Calculated properties

- BaLaAuTeS2 (Cmcm): r2SCAN+rVV10 (remark: elastically unstable) density ρ 6.18 g/cm3
- Ba4MgIr3O12 (R-3m): r2SCAN density ρ 8.04 g/cm3
- HfCo4Zn (F-43m): r2SCAN density ρ 10.4 g/cm3
- TaMo2O6 (P42nm): r2SCAN+U density ρ 7.30 g/cm3
- BeP2O6 (C2221): r2SCAN density ρ 2.43 g/cm3
- GaSnF5 (C2/c): r2SCAN density ρ 4.81 g/cm3
- Pd3VS4 (P-43m): r2SCAN (remark: elastically unstable) density ρ 4.57 g/cm3
- U(HPO3)2 (P-3m1): r2SCAN+rVV10 density ρ 4.44 g/cm3
- La2MgCo9 (R3m): r2SCAN density ρ 7.69 g/cm3
- Bi3SbO7 (C2221): r2SCAN density ρ 8.78 g/cm3
- Ca3Y (P4/nmm): r2SCAN density ρ 2.15 g/cm3
- Ba2AgAu4Sb3 (P-4m2): r2SCAN+rVV10 density ρ 9.98 g/cm3
- SrZnF5 (C2/c): r2SCAN density ρ 3.72 g/cm3
- Ba5Au (P4/mmm): r2SCAN density ρ 4.59 g/cm3
- Sr3Lu2O6 (I4/mmm): r2SCAN density ρ 6.55 g/cm3
- SmZn3P3 (P63/mmc): r2SCAN density ρ 5.29 g/cm3
- Mg3B7O13Cl (F-43c): r2SCAN density ρ 2.98 g/cm3; vs experiment: Mg3B7O13Cl (boracite, Pca21): density 3 g/cm³
- Ag2ZrF6 (P42/mnm): r2SCAN density ρ 4.64 g/cm3
- Bi2Se (P-3m1): r2SCAN+rVV10 (remark: elastically unstable) density ρ 8.87 g/cm3
- AsTe (P-3m1): r2SCAN+rVV10 density ρ 6.29 g/cm3
- Sc4Mo3 (Cmme): r2SCAN density ρ 5.49 g/cm3
- Sr2RhHfO6 (C2/m): r2SCAN density ρ 7.16 g/cm3
- Mo3Se3I (R-3): r2SCAN density ρ 6.63 g/cm3
- Ba2NbVS6 (C2/m): r2SCAN density ρ 4.39 g/cm3
- TlAuBr3 (Cmc21): r2SCAN+rVV10 (remark: elastically unstable) density ρ 6.76 g/cm3
- Ba4Sr5Ca3 (P-1): r2SCAN density ρ 2.73 g/cm3
- Ti3Te (Pm-3n): r2SCAN density ρ 6.45 g/cm3
- SrCu2OSe (Cmcm): r2SCAN density ρ 6.42 g/cm3
- RbGaCl4 (Pnma): r2SCAN+rVV10 density ρ 2.79 g/cm3
- Mg2PtSi2 (P4/mbm): r2SCAN density ρ 5.96 g/cm3
- CaLaAgF6 (P3): r2SCAN density ρ 5.38 g/cm3
- Ca8Mg2In (Imm2): r2SCAN density ρ 2.03 g/cm3